Simulation summary

HCOOH* → COOH* + H* on Rh(211) precovered with 2.8 CH₂CHCH₂/nm², 1.07 nm² of surface per periodic cell / RPBE//rev-vdW-DF2 (remark: the layer rearranges into a higher form than its reference, and a lower one may exist; the reactant is unbound in this method, so this means little) / activation energy (Ea) relative to the adsorbed reactant state 0.43 eV
splitting of adsorbed H₂ into 2 adsorbed hydrogen atoms on the molybdenum (321) surface carrying 2.7 CH₂CHCH₂ species per square nanometer, 1.11 nm² of surface per periodic cell / rev-vdW-DF2 (remark: this method missed its lab check on clean surfaces' barriers) / activation energy (Ea) relative to the adsorbed reactant state 0.06 eV / reverse activation barrier from the separately adsorbed products 1.30 eV / Ea,app (from the gas-phase reactant) -0.16 eV / change in apparent activation energy relative to the clean surface, both measured from the gas phase 0.24 eV
elementary step Ir(MeNC(Me)NMe)(CO)₂* → Ir(CH₃NC(CH₃)NCH₂)(CO)₂* + H* on an B-precovered (23.6 nm⁻²) Ir(111) slab, 1.61 nm² cell, Me-amd: N,N'-dimethylacetamidinate / RPBE//rev-vdW-DF2 (remark: the surface itself rearranges; the layer rearranges into a higher form than its reference, and a lower one may exist; the search may have missed a lower arrangement of the layer; the barrier may be too low, as DFT didn't follow the whole path) / activation energy (Ea) relative to the adsorbed reactant state 1.14 eV / reverse activation barrier from the separately adsorbed products 3.12 eV / Ea,app (from the gas-phase reactant) -0.04 eV
elementary step CH₃CH₂CH₂C* → CH₃CH₂CHC* + H* on the Al/Cu-terminated θ-CuAl₂(101) surface / rev-vdW-DF2 (remark: this method missed its lab check) / activation energy (Ea) relative to the adsorbed reactant state 0.94 eV
H₂O(ads) → OH(ads) + H(ads) on Ru(10-15) with 0.6 nm⁻² of preadsorbed para-cymene, 1.69 nm² cell, cymene: p-cymene / rev-vdW-DF2 (remark: this method missed its lab check on clean surfaces' barriers; the search may have missed a lower arrangement of the layer) / activation energy (Ea) relative to the adsorbed reactant state 0.68 eV / reverse activation barrier from the separately adsorbed products 1.57 eV
reaction HfCp2(NH)Cl* → Hf(HCl)Cp2N* on Hf/N-terminated HfN(100) / RPBE//rev-vdW-DF2 (remark: the barrier may be far too high, as the path may not begin at the reactant's lowest pose; the path's real top is probably higher; probably too high; only an estimate, as no saddle converged; a reactant or product has no intact minimum) / activation energy (Ea) relative to the adsorbed reactant state 2.88 eV
surface step CHOH* → CH* + OH* on molybdenum/silicon-terminated tetragonal MoSi₂(110) / RPBE//rev-vdW-DF2 / activation energy (Ea) relative to the adsorbed reactant state 0.10 eV
N(CH₃)₂_ads → CH₃NCH₂_ads + H_ads on aluminum-terminated Ni₂Al₃(10-11) / RPBE//rev-vdW-DF2 (remark: the barrier may be too low, as DFT didn't follow the whole path) / activation energy (Ea) relative to the adsorbed reactant state 1.10 eV
bond scission in Ta(CH₃O)₂(NH₂)* to give Ta(CH₃O)₂* and NH₂* on the N-terminated ε-TaN(10-11) slab / rev-vdW-DF2 (remark: this method missed its lab check) / activation energy (Ea) relative to the adsorbed reactant state 0.63 eV
the reaction SiH2Cl2* → SiHCl2* + H* on Si-terminated PtSi(011) (axes b < a < c) precovered with 17.7 Pt per nm², 1.58 nm² cell / rev-vdW-DF2 (remark: this method missed its lab check on clean surfaces' barriers; an adsorbed state may be short-lived; it may split as it lands) / activation energy (Ea) relative to the adsorbed reactant state 0.03 eV
the reaction CH3C(CH2)CH3* → CH3C(CH)CH3* + H* on Al/Ru-terminated RuAl(110) / r²SCAN+rVV10//rev-vdW-DF2 (remark: the same calculation in rev-vdW-DF2 missed its lab check; the slab's lower magnetic state isn't used) / activation energy (Ea) relative to the adsorbed reactant state 0.30 eV / Ea,app (from the gas-phase reactant) -1.16 eV
dissociation of adsorbed cyclo[C(CH₂CH₃)(SiCl)CHCHCHCH] into adsorbed EtCp and SiCl on the Co/Si-terminated (110) surface of CoSi₂ / RPBE//rev-vdW-DF2 / activation energy (Ea) relative to the adsorbed reactant state 0.77 eV
reaction Ti(CH3)2Cp2* → Ti(CH3)Cp2* + CH3* on Si-terminated C54-TiSi2(111) precovered with 17.6 Ti per nm², 1.82 nm² of surface per periodic cell / RPBE//rev-vdW-DF2 (remark: the program warned about an electronic state; it may split as it lands; a lower path, on which other bonds change too, may exist; only an estimate, as no saddle converged) / activation energy (Ea) relative to the adsorbed reactant state 0.35 eV
cyclo[C(CH₂CH₃)(SiH₃)CHCHCHCH]* → (EtCp)* + SiH₃* on the Ni/Si-terminated NiSi(010) surface (axes b < a < c) / rev-vdW-DF2 (remark: this method missed its lab check) / activation energy (Ea) relative to the adsorbed reactant state 1.33 eV / Ea,app (from the gas-phase reactant) -1.39 eV
Al(CH₃)₃Br(a) → Al(CH₃)₃(a) + Br(a) on Al-terminated Al₃Ta(110) predosed to a coverage of 8.6 C atoms/nm², 1.4 nm² of surface per periodic cell / rev-vdW-DF2 (remark: this method missed its lab check on clean surfaces' barriers; the surface itself rearranges; the layer rearranges into a lower form than its reference; the layer has a lower arrangement that the search missed; counts from the reactant's rearranged layer; may include a further rebuilding of the surface) / activation energy (Ea) relative to the adsorbed reactant state 0.64 eV
reaction Al(CH3)2(Cp)* → Al(CH3)2* + (Cp)* on Al/Cu-terminated η2-CuAl(001) (axes b < c < a) / rev-vdW-DF2 (remark: this method missed its lab check) / activation energy (Ea) relative to the adsorbed reactant state 0.11 eV / Ea,app (from the gas-phase reactant) -1.44 eV